DFT results

orthorhombic ScMn$_{3}$C$_{2}$ (space group Amm2)
functional: DFT (r2SCAN)
real permittivity ε′ at 633 nm: 5.7
imaginary part of the dielectric function at 633 nm: 19

rhombohedral Al4C3 (space group R-3m)
functional: DFT (r2SCAN)
avg. Bader charge (Al): 2.37 e
avg. Bader charge (C): -3.16 e

orthorhombic Pd$_{3}$PtAs$_{2}$ (space group Cmc2$_{1}$)
functional: DFT (r2SCAN)
electron occupation of the 4d subshell per palladium atom: 9.2
Pd 4d-band center vs. E$_{F}$ (occupied states): -3.10 eV
electron occupation of the 5d subshell per platinum atom: 8.8
Pt 5d-band center vs. E$_{F}$ (occupied states): -3.78 eV
electron occupation of the 4s subshell per arsenic atom: 1.7
As 4s-band center vs. E$_{F}$ (occupied states): -11.97 eV

tetragonal CaIrPN (space group P4/nmm)
functional: DFT (r2SCAN)
ρλ along the worst axis: 61.5 ×10⁻¹⁶ Ω m²